Simulation summary

Within r²SCAN molecular dynamics, the recoil ejection of Cu from the surface of initially adsorbate-free Cu(111) slab with O added at an areal density of 9.1 nm⁻² (kick along the outward normal to Cu, 6 Cu-Cu and 2 Cu-O bonds to the surface, 0.75 Å below the highest atom, 0.66 nm² cell at 0 K, one trajectory at 7.825 eV recoil) (remark: may be off, as the trajectory didn't conserve energy well) is found to have a kinetic energy of the Cu along the normal (at 10.52 fs) of 7.04 eV, a kinetic energy of the Cu along the normal (at 22.64 fs) of 5.78 eV, a kinetic energy of the Cu along the normal (at 36.05 fs) of 4.58 eV, a kinetic energy of the Cu along the normal (at 48.67 fs) of 3.58 eV, a kinetic energy of the Cu along the normal (at 66.07 fs) of 2.49 eV and a kinetic energy of the Cu along the normal (at 87.07 fs) of 1.75 eV.